| Formula | Space group | Case | Theory | Remark | Result |
|---|---|---|---|---|---|
| InGaSc2N4 | R3m | on the lattice of InGaAl2N4 | r2SCAN+rVV10+SOC | - | theoretical electronic band gap 2.2 eV |
| ZrWSSe3 | P3m1 | - | r2SCAN+rVV10 | - | V/N 22 A^3/atom |
| Fr<sub>2</sub>AuScBr<sub>2</sub>Cl<sub>4</sub> | I4/mmm | - | TASK | - | theoretical electronic band gap 2.8 eV |
| NbV2C | Cmcm | - | DFT-HSE06 | - | softest optical mode frequency at q = 0 (negative if unstable) 180.2 cm^-1 |
| HgHfCl<sub>6</sub> | R-3 | - | PET-OMat-S (machine-learned potential) | - | compression modulus 16 GPa |
| LaAu2Al | R-3m | - | PET-OMat-S (machine-learned potential) | doubtful: it relaxed to a cell whose proportions differ from the given one's by over 8% | softest optical mode frequency at q = 0 (negative if unstable) 72.84 cm^-1 |
| NbVB<sub>4</sub> | Pmmm | 1 + 1 superlattice | DFT-r2SCAN | - | mean nearest-neighbour (NN) distance of vanadium for a coordination number of 12 2.360 Å |
| Be4Te3Se | Amm2 | +1% biaxial strain in the (010) plane | DFT-PBEsol | - | E<sub>strain</sub> 1.350 meV atom⁻¹; average in-plane stress (σ<sub>xx</sub> + σ<sub>yy</sub>)/2 (tensile > 0) 0.987 GPa |